First-principles data

With GGA-PBEsol, we obtain for C_i in ZB InP (defect charge of +2) (remark: from a small supercell, whose images affect the defect strongly) a shortest C–P interatomic distance of 1.61 Å, a k_stretch(C–P) for the nearest P of 39.8 eV/Å², a shortest C–In interatomic distance of 2.26 Å, a k_stretch(C–In) for the nearest In of 6.9 eV/Å², a d(C–In) for the 2nd–4th nearest In atoms of 3.08 Å and a C–In stretching force constant for the 2nd to 4th nearest In atoms of -0.2 eV/Å².